{"formula": "Sr2La2O5", "sg": "Cmce", "xc": "r2SCAN", "single-particle level of the hole polaron measured from the VBM [eV]": 1.41, "energy gain upon hole self-trapping [eV]": 0.424}
{"formula": "Zr5Ti7O24", "sg": "Pc", "xc": "r2SCAN", "single-particle level of the hole polaron measured from the VBM [eV]": 1.55, "energy gain upon hole self-trapping [eV]": 0.58, "O-centered hole polaron level depth [eV]": 1.55}
{"formula": "Ba2InTaO6", "sg": "Fm-3m", "xc": "r2SCAN", "single-particle level of the hole polaron measured from the VBM [eV]": 1.43, "energy gain upon hole self-trapping [eV]": 0.40}
{"formula": "Sr2PbO4 (strontium orthoplumbate)", "sg": "Pbam", "xc": "r²SCAN+rVV10", "single-particle level of the hole polaron measured from the VBM [eV]": 1.31, "energy gain upon hole self-trapping [eV]": 0.36}
{"formula": "LiTa3O8", "sg": "C2/c", "xc": "r²SCAN+rVV10", "single-particle level of the hole polaron measured from the VBM [eV]": 2.12, "energy gain upon hole self-trapping [eV]": 0.75, "O-centered hole polaron level depth [eV]": 2.12}
{"formula": "orthorhombic LaYO3", "sg": "Pnma", "xc": "r2SCAN", "single-particle level of the hole polaron measured from the VBM [eV]": 1.52, "energy gain upon hole self-trapping [eV]": 0.435}
{"formula": "CaTi2SnO6", "sg": "Amm2", "xc": "r2SCAN", "single-particle level of the hole polaron measured from the VBM [eV]": 1.29, "energy gain upon hole self-trapping [eV]": 0.43}
{"formula": "Ca4Bi2O9", "sg": "P-3c1", "xc": "r2SCAN", "single-particle level of the hole polaron measured from the VBM [eV]": 1.86, "energy gain upon hole self-trapping [eV]": 0.58, "O-centered hole polaron level depth [eV]": 1.86}
{"formula": "LiBeN", "sg": "P21/c", "xc": "r2SCAN", "single-particle level of the hole polaron measured from the VBM [eV]": 0.99, "energy gain upon hole self-trapping [eV]": 0.067}
{"formula": "LuBi3O6", "sg": "R-3", "xc": "r2SCAN", "single-particle level of the hole polaron measured from the VBM [eV]": 1.21, "energy gain upon hole self-trapping [eV]": 0.44, "O-centered hole polaron level depth [eV]": 0.00}
{"formula": "orthorhombic barium orthosilicate", "sg": "Pnma", "xc": "r2SCAN", "single-particle level of the hole polaron measured from the VBM [eV]": 1.96, "energy gain upon hole self-trapping [eV]": 0.72}
{"formula": "ScSbO4", "sg": "Cmmm", "xc": "r2SCAN", "single-particle level of the hole polaron measured from the VBM [eV]": 0.87, "energy gain upon hole self-trapping [eV]": 0.16, "O-centered hole polaron level depth [eV]": 0.87}
{"formula": "NaSCN", "sg": "Pnma", "xc": "r2SCAN", "single-particle level of the hole polaron measured from the VBM [eV]": 1.70, "energy gain upon hole self-trapping [eV]": 0.51}
{"formula": "BaZn2O3", "sg": "Immm", "xc": "r2SCAN", "single-particle level of the hole polaron measured from the VBM [eV]": 1.03, "energy gain upon hole self-trapping [eV]": 0.10}
{"formula": "monoclinic wolframite scandium niobate", "xc": "r2SCAN", "single-particle level of the hole polaron measured from the VBM [eV]": 1.66, "energy gain upon hole self-trapping [eV]": 0.57, "O-centered hole polaron level depth [eV]": 1.66}
{"formula": "RbCuO", "sg": "I4/mmm", "xc": "r²SCAN+rVV10", "single-particle level of the hole polaron measured from the VBM [eV]": 0.56, "energy gain upon hole self-trapping [eV]": 0.229}
{"formula": "Zr(SO4)2", "sg": "Pnma", "xc": "r²SCAN+rVV10", "single-particle level of the hole polaron measured from the VBM [eV]": 2.34, "energy gain upon hole self-trapping [eV]": 0.99}